Calculations on plattnerite (lead dioxide) (-3% uniaxial deformation along [001]) with DFT (r2SCAN) yield a lowest optical phonon at the zone centre (negative if imaginary) of 35.56 cm⁻¹.